{"formula": "low-density a-InGaZnO4 (ρ = 4.75 g/cm³)", "case": "O atom (bonded to 1 In and 2 Ga at 1.83 to 2.15 Å), pristine, quenched model 8", "xc": "r²SCAN", "remark": "such values missed their lab check; a learned potential made the glass", "¹⁷O quadrupolar coupling constant C_Q [MHz]": 4.89, "quadrupolar asymmetry": 0.54}
{"formula": "amorphous In-Ga-Zn oxide (In:Ga:Zn = 4:2:3)", "case": "O atom (bonded to 2 In and 1 Ga at 1.81 to 2.08 Å), defect-free, quenched sample 1", "xc": "r²SCAN", "remark": "such values missed their lab check; a learned potential made the glass", "¹⁷O quadrupolar coupling constant C_Q [MHz]": 5.09, "quadrupolar asymmetry": 0.29}
{"formula": "amorphous In-Ga-Zn oxide (In:Ga:Zn = 2:1:1)", "case": "O atom (bonded to 3 In and 1 Zn at 2.00 to 2.32 Å), defect-free, quenched sample 6", "xc": "HSE06 on r2SCAN geometries", "remark": "such values missed their lab check; a learned potential made the glass", "¹⁷O quadrupolar coupling constant C_Q [MHz]": -3.27}
{"formula": "amorphous In-Ga-Zn oxide (In:Ga:Zn = 1:1:2)", "case": "O atom (bonded to 2 Ga and 1 Zn; 2.97 Å from the defect) at an O vacancy holding one H (charge +1; as H on metal; the missing O was bonded to 1 In, 1 Ga and 1 Zn; nearest metals Ga at 1.6 Å, In at 2.1 Å, Zn at 2.4 Å, Zn at 3.2 Å and Zn at 3.3 Å)", "xc": "LAK on r2SCAN geometries", "remark": "such values missed their lab check; a learned potential made the glass", "¹⁷O quadrupolar coupling constant C_Q [MHz]": 3.96}
{"formula": "indium zinc oxide (amorphous, 1 In per 3 Zn)", "case": "O atom (bonded to 3 In and 1 Zn at 1.98 to 2.40 Å), pristine, quenched model 1", "xc": "HSE06 on r2SCAN geometries", "remark": "such values missed their lab check; a learned potential made the glass", "¹⁷O quadrupolar coupling constant C_Q [MHz]": -0.97}
{"formula": "amorphous oxide with a metal composition of In:Ga:Zn = 2:2:1", "case": "O atom (bonded to 2 In and 2 Ga; 2.41 Å from the defect) at interstitial H (charge -1; as H on metal; nearest metals In at 2.0 Å, Ga at 2.1 Å, In at 2.2 Å, Ga at 2.6 Å and Ga at 3.0 Å)", "xc": "LAK on r2SCAN geometries", "remark": "such values missed their lab check; a learned potential made the glass; usually not the lowest form at this charge", "¹⁷O quadrupolar coupling constant C_Q [MHz]": 2.60}
{"formula": "amorphous In-Zn oxide (In:Zn = 1:1)", "case": "O atom (bonded to 2 In and 2 Zn; to 2 In and 1 Zn without the defect; 2.11 Å from the defect) at an O vacancy holding one H (charge -1; as H on metal; the missing O was bonded to 2 In and 1 Zn; nearest metals In at 1.9 Å, Zn at 2.1 Å, In at 2.2 Å, In at 3.2 Å and Zn at 3.6 Å)", "xc": "r²SCAN", "remark": "such values missed their lab check; a learned potential made the glass; the structure isn't a minimum in HSE06; it may ionize in a larger cell; metals trap two of the electrons, and in HSE06 such forms are almost never as stable as charge +1", "¹⁷O quadrupolar coupling constant C_Q [MHz]": -1.74, "quadrupolar asymmetry": 0.58}
{"formula": "indium gallium oxide (amorphous, 3 In per 1 Ga)", "case": "O atom (neighbours Ga at 1.86 Å (which has 4 O), In at 2.11 Å (5 O), In at 2.12 Å (6 O); 3.4 Å from the defect) at an O vacancy holding one H (charge -1; as H on metal; the missing O was bonded to 3 In and 1 Ga; nearest metals Ga at 1.6 Å, In at 2.3 Å, In at 2.6 Å, In at 3.0 Å and In at 3.6 Å)", "xc": "LAK on r2SCAN geometries", "remark": "such values missed their lab check; a learned potential made the glass; it may ionize in a larger cell; metals trap two of the electrons, and in HSE06 such forms are almost never as stable as charge +1", "¹⁷O quadrupolar coupling constant C_Q [MHz]": 4.26, "quadrupolar asymmetry": 0.41}